{"compound": "LiPt2Bi4", "space_group": "R-3m", "method": "r2SCAN+D4", "K_0 [GPa]": 59}
{"compound": "UAlGe2", "space_group": "P4/mmm", "method": "r²SCAN", "K_0 [GPa]": 91}
{"compound": "Ba8Ta7ReO16N8", "space_group": "P4mm", "method": "r²SCAN", "K_0 [GPa]": 137}
{"compound": "ZrTa2N", "space_group": "P4/nmm", "method": "PBEsol", "K_0 [GPa]": 222}
{"compound": "Ni7O8", "space_group": "Fm-3m", "method": "r²SCAN", "K_0 [GPa]": 194}
{"compound": "CrPd5PtTe2", "space_group": "I4mm", "method": "r²SCAN", "K_0 [GPa]": 123}
{"compound": "Zr2PSe2", "space_group": "R-3m", "method": "r2SCAN+D4", "K_0 [GPa]": 46}
{"compound": "ScZrOs2", "space_group": "Fm-3m", "method": "r²SCAN", "K_0 [GPa]": 202}
{"compound": "Mg8Pb", "space_group": "I4/mmm", "method": "r²SCAN", "K_0 [GPa]": 40}
{"compound": "Sc12Co6Al", "space_group": "Im-3", "method": "r²SCAN", "K_0 [GPa]": 75}
{"compound": "YMoO3", "space_group": "Pnma", "method": "r²SCAN", "K_0 [GPa]": 191}
{"compound": "ordered Cs0.5Li3.5P2O7", "space_group": "P-1", "method": "r²SCAN", "K_0 [GPa]": 57}
{"compound": "CrSnAsO6", "space_group": "P42nm", "method": "r2SCAN+U", "K_0 [GPa]": 227}
{"compound": "Li4Bi2O5", "space_group": "P-1", "method": "r²SCAN", "K_0 [GPa]": 56}
{"compound": "KAuCd2", "space_group": "R3m", "method": "r²SCAN", "K_0 [GPa]": 24}
{"compound": "Cs2GeSe4", "space_group": "C2/m", "method": "r2SCAN+rVV10", "K_0 [GPa]": 16}